First-principles data

| crystal | symmetry | method | density of states within about 0.4 eV of the Fermi energy [states/eV per atom] | degree of spin polarisation around E_F [%] | maximum spin magnetic moment on a single atom [μ_B] |
|---|---|---|---|---|---|
| Zr₃Co₆Al₂In | Immm | rVV10 | 0.551 | 44.45 | 0.619 |